Calculated properties

Q: What does r²SCAN-L give for AgCl<sub>6</sub>InK (C2)?
A: The density of states within about 0.2 eV of the Fermi energy is 0.606 states/eV per atom.

Q: What does r²SCAN+SOC give for a (010)-oriented surface of IrV<sub>5</sub> (Cmmm) (6.2 Å film)?
A: The calculated band-gap energy is 0.0 eV.

Q: What does HSE06 give for Al<sub>4</sub>Co<sub>2</sub>CuPt (I4/mmm) (remark: doubtful: it includes the strain energy of another functional's geometry)?
A: The PtCu<sub>3</sub>Al<sub>4</sub>–PtCo<sub>3</sub>Al<sub>4</sub> mixing energy (Im-3m endmembers as reference) is -34.35 meV per atom.

Task: estimate the optPBE-vdW result for As substituting for Ga (As<sub>Ga</sub>) in CGa<sub>2</sub>Mo<sub>2</sub> (P6<sub>3</sub>/mmc) (1 in 16) (remark: doubtful: it includes the strain energy of another functional's geometry).
Answer: substitutional energy 0.0 eV